r2SCAN+rVV10 predicts that a surface F atom (bonded to Hf, and to Ta of the adsorbate; 2.0 Å below the adsorbate-free surface's top heavy atom) beside intact adsorbed TaCl5 on amorphous HfO2 with a surface fluorine density of 6.7 nm⁻² (coverage = 0.84/nm2) (remark: one small patch, and a learned potential made the glass; the surface is metastable, as it has a lower form) has a fluorine–hafnium bond length of 2.21 Å and a surface–adsorbate F–Ta bond length of 2.04 Å.
HSE06 predicts that the H-vacancy pair (H_i–V_Si) in low quartz (silicon(IV) oxide) (μ_tot(q = -1) = 0 μB, μ_tot(q = -2) = 1 μB) (remark: a lower electronic state was found; one charge is never the lowest (negative U); one vibration describes it poorly; such values missed their lab check) has a Huang-Rhys parameter for charge state -1, from the relaxed geometry of charge state -2 of 60, an effective phonon energy ħΩ in charge state -1, along the -1/-2 configuration coordinate of 48 meV and an effective phonon energy ħΩ in charge state -2, along the -1/-2 configuration coordinate of 30 meV.